First-principles data

We ran LDA (VWN) on CsLaS2 [R-3m, No. 166] and found that its electron effective mass m* is 0.58 m0.
We ran optB88-vdW on beta-Zn2V2O7 [C2/m] (+1.8% shear strain between [010] and [100]) (remark: doubtful: the cells may differ in a second way, such as a distortion that only some of them made, so their differences needn't come from the stated change) and found that its electron effective mass m* is 1.47 m0.
We ran DFT-r2SCAN on Ca2B2SiO7 [P-42_1m, No. 113] (+2% strain applied along the [100] axis) and found that its electron effective mass m* is 0.56 m0.
When Ti2SiGeO8 [I-4m2, No. 119] is calculated with DFT (LDA) (remark: doubtful), the electron effective mass m* is 3.10 m0.
When Ca2ScTaO6 [Fm-3m, No. 225] is calculated with MS-PBEl, the electron effective mass m* is 0.58 m0.
We ran rev-vdW-DF2 on Nb3TeI7 [P3m1, No. 156] (uniaxial [11-20] strain of +1.6%, laterally clamped) and found that its electron effective mass m* is 0.85 m0.
We ran DFT-HSE06 on LaAuO2 [Pnnm] (+0.5% biaxial strain in the (010) plane) and found that its electron effective mass m* is 0.38 m0.
We ran rVV10 on C2H6Cl5SeTa [Cmc2_1, No. 36] (remark: doubtful) and found that its electron effective mass m* is 4.30 m0.
When CAsF5N2OS2 [P2_1/c, No. 14] is calculated with r2SCAN+D3(BJ), the electron effective mass m* is 5.21 m0.
We ran HSE06+D3 on VS2H [R3m, No. 160] (+1% strain applied along the [1-100] axis) (remark: doubtful) and found that its electron effective mass m* is 0.88 m0.
When C16H6Cl2N4 [P2_1/c, No. 14] (at 3 gigapascals) is calculated with r2SCAN+D4, the electron effective mass m* is 1.77 m0.
When mercuric selenide [P3_221, No. 154] (uniaxial [1-100] strain of +2.4%, laterally clamped) is calculated with DFT-PBEsol (remark: doubtful: two programs disagree under PBEsol), the electron effective mass m* is 1.00 m0. As measured, unstrained HgSe (zinc blende, F-43m) has an electron mass of 0.03 m_e.
When LuSbO4 [P2/c, No. 13] is calculated with DFT-PBEsol, the electron effective mass m* is 0.36 m0.
When C6H6Te6 [P21/c] is calculated with r2SCAN+SOC, the electron effective mass m* is 2.30 m0.
We ran mBEEF on Al4B2N4AsP [Cm, No. 8] and found that its electron effective mass m* is 0.33 m0.
We ran DFT-PBEsol on La2ScInO6 [P2_1/c, No. 14] (at 6 gigapascals) and found that its electron effective mass m* is 0.65 m0.
We ran GLLB-SC on 10H-carborundum [P3m1, No. 156] and found that its electron effective mass m* is 0.48 m0. In the lab, SiC (α, P63mc) shows an electron mass of 0.6 m_e (averaged effective mass).
When Ge2H6O2S [Cmcm, No. 63] (-1.5% strain applied along the [010] axis) is calculated with r2SCAN+D3(BJ), the electron effective mass m* is 0.77 m0.
When Ag4TeO4S [P2_13, No. 198] (at 20 gigapascals) is calculated with DFT-r2SCAN, the electron effective mass m* is 0.36 m0.
When C17H15NO4 [P1, No. 1] is calculated with rVV10 (remark: doubtful: the cell isn't fully relaxed), the electron effective mass m* is 5.39 m0.
We ran r2SCAN+D3(BJ) on C6H8N10O10 [P-1, No. 2] ((001) biaxial strain, ε = +1%) and found that its electron effective mass m* is 4.27 m0.
We ran r2SCAN+D3(BJ) on C6H16O14 [P-1, No. 2] (at 2 gigapascals) and found that its electron effective mass m* is 0.67 m0.
We ran r2SCAN+rVV10 on HfZrTiPtS8 [P2/m, No. 10] and found that its electron effective mass m* is 0.62 m0.
When ScAu3O6 [P-1] is calculated with DFT-PBEsol, the electron effective mass m* is 1.71 m0.
We ran N12 on KTlO [C2/m, No. 12] and found that its electron effective mass m* is 0.41 m0.
We ran mBJ on CuGaTi2O6 [R3, No. 146] (-3.6% (10-10) biaxial strain, out-of-plane dimension fixed) (remark: doubtful) and found that its electron effective mass m* is 4.04 m0.
When carbon disulphide [P4_2/mnm, No. 136] (at 1.5 gigapascals) is calculated with DFT (LDA), the electron effective mass m* is 0.69 m0.
When Sr2NaO2I [R-3m, No. 166] is calculated with MGGAC, the electron effective mass m* is 0.68 m0.
We ran rVV10 on C20H16Br2 [P-1, No. 2] (at 1.5 gigapascals) and found that its electron effective mass m* is 1.36 m0.
We ran DFT-HSE06 on Ag2MgSiO4 [I-4] (at 4 GPa) and found that its electron effective mass m* is 0.40 m0.
We ran rev-vdW-DF2 on CTe2 [P42/mnm] and found that its electron effective mass m* is 0.59 m0.
We ran SG4 on chalcopyrite AGS [I-42d, No. 122] and found that its electron effective mass m* is 0.14 m0.